Calculated properties

compound & space group & case & theory & remark & result \\
\hline
ordered Mn$_2$CoSi$_{0.5}$Ge$_{0.5}$ & P$\bar{4}$m2, no. 115 & - & vdW-DF2 & doubtful: it includes the strain energy of another functional's geometry & enthalpy of mixing ΔH$_{mix}$ from the F$\bar{4}$3m end members Mn$_2$CoGe and Mn$_2$CoSi -0.244 meV per atom \\
CaNiIn$_4$(110) surface & Cmcm, no. 63 & 12.7 Å thick & r2SCAN+rVV10 & - & electronic density of states near the Fermi level (within about 0.2 eV) 0.446 states/eV per atom \\
Hf$_6$PtAl$_2$ & P$\bar{6}$2m, no. 189 & neutral vacant hafnium site (12-fold site), 27-atom supercell & PBEsol & - & electronic density of states near the Fermi level (within about 0.4 eV) 0.899 states/eV per atom \\
CsNaMgO$_2$ & C2/c, no. 15 & - & HSE06 & - & separation of the closest pair of atoms 1.999 Å \\